With DFT-r2SCAN, we obtain for ordered TiTa0.5Nb0.5Ru2 (P4/mmm, No. 123) ((1+1) SL) a density of states within about 0.4 eV of the Fermi energy of 0.628 states/eV per atom.

Calculations on CoMn2NiSi2 (P-6m2, No. 187) ((1+1) SL) with DFT-PBEsol yield a density of states within about 0.4 eV of the Fermi energy of 0.759 states/eV per atom, a spin polarization around the Fermi energy of -19.71 % and a highest spin moment of any atom of 2.065 μ_B.

Calculations on IrNi (Pmmm, No. 47) ((3+3) SL) with DFT-PBEsol yield a density of states within about 0.4 eV of the Fermi energy of 1.438 states/eV per atom, a spin polarization around the Fermi energy of -17.16 % and a highest spin moment of any atom of 0.392 μ_B.

Calculations on AgAuNb2Sc2 (Cm, No. 8) with DFT-PBEsol yield a density of states within about 0.4 eV of the Fermi energy of 0.800 states/eV per atom.

With PBE+D3(BJ), we obtain for ZrSnSe2S2 (Pm) (3 + 3 superlattice) a density of states within about 0.4 eV of the Fermi energy of 0.192 states/eV per atom.

With DFT (LDA), we obtain for ordered ReS0.5Se0.5Te (P3m1, No. 156) a density of states within about 0.4 eV of the Fermi energy of 0.750 states/eV per atom.

With DFT-r2SCAN, we obtain for ordered FeSe0.5Te0.5 (P-6m2, No. 187) a density of states within about 0.4 eV of the Fermi energy of 0.952 states/eV per atom, a spin polarization around the Fermi energy of -47.82 % and a highest spin moment of any atom of 2.675 μ_B.

With WC, we obtain for CGePb2 (R3m, No. 160) a density of states within about 0.4 eV of the Fermi energy of 0.277 states/eV per atom.

Calculations on ordered Hf0.25Ti0.25Zr0.5N (P2/m, No. 10) ((2+2) SL) with DFT-PBE yield a density of states within about 0.4 eV of the Fermi energy of 0.362 states/eV per atom.

With DFT-PBE, we obtain for B4CoFe2Mn (Pm, No. 6) ((1+1) SL) a density of states within about 0.4 eV of the Fermi energy of 0.688 states/eV per atom, a spin polarization around the Fermi energy of -51.20 % and a highest spin moment of any atom of 1.592 μ_B.

With DFT-PBEsol, we obtain for AlFe2W (Fm-3m, No. 225) a density of states within about 0.4 eV of the Fermi energy of 0.730 states/eV per atom, a spin polarization around the Fermi energy of 61.22 % and a highest spin moment of any atom of 0.514 μ_B.

With DFT-PBEsol, we obtain for CrN4VW2 (Pmm2, No. 25) ((2+2) SL) a density of states within about 0.4 eV of the Fermi energy of 0.550 states/eV per atom.